Computed values

Crystal & Space group & Method & Result \\
\hline
Zr25Te48 & P2/m & r²SCAN & volume 31.9 Å³ per atom \\
WSiO5 & P4/n & r²SCAN+U+rVV10 & density 5.97 g/cm³; energy above competing phases 15 meV/atom \\